{"compound": "S at the coincidence-site-lattice interface Ir(111)/bcc Ta(110)", "system": "substituting on the most open Ir site, one solute atom per 0.77 nm², matched at 6:5 surface cells, rotated by 19.5°, Ta strained by 0.8% and -1.3%", "method": "DFT (r2SCAN)", "remark": "not checked against measurements; an idealized interface, with no sites tried inside the Ta", "segregation energy ΔE_seg from a bulk Ir substitutional site (negative if bound) [eV]": -1.16}